Fe2Co2Ni3Pt (space group Fmmm) / PBEsol / average distance d_avg from Pt to the 12 nearest atoms 2.521 Å
Ta4Pd5Pt (space group Cmmm) / r2SCAN / average distance d_avg from Pt to the 12 nearest atoms 2.837 Å